Computed values

Task: estimate the PBEsol + Boltzmann transport with a constant mean free path result for TaRhTe4 [Pmn21] (crystal structure from r²SCAN, cell edges a, b, c in order of increasing length) (remark: not checked against measurements; without dispersion, so weakly bound layers or chains may lie too far apart).
Answer: transverse orbital magnetoresistance Δρ/ρ (averaged over three axes, with field times mean free path at 100 T nm) 3.5 %, transverse orbital magnetoresistance Δρ/ρ (averaged over three axes, with field times mean free path at 1000 T nm) 130 %, longitudinal orbital magnetoresistance Δρ/ρ (averaged over three axes, with field times mean free path at 100 T nm) 0.72 % and longitudinal orbital magnetoresistance Δρ/ρ (averaged over three axes, with field times mean free path at 1000 T nm) 7.2 %

Q: What does r2SCAN + spin-orbit coupling + Boltzmann transport with a constant mean free path give for LaCoSi3 [I4mm] (crystal structure from r2SCAN) (remark: not checked against measurements)?
A: The transverse orbital magnetoresistance Δρ/ρ (averaged over three axes, with field times mean free path at 100 T nm) is 0.76 %, the transverse orbital magnetoresistance Δρ/ρ (averaged over three axes, with field times mean free path at 1000 T nm) is 31 %, the longitudinal orbital magnetoresistance Δρ/ρ (averaged over three axes, with field times mean free path at 100 T nm) is 0.35 % and the longitudinal orbital magnetoresistance Δρ/ρ (averaged over three axes, with field times mean free path at 1000 T nm) is 12 %.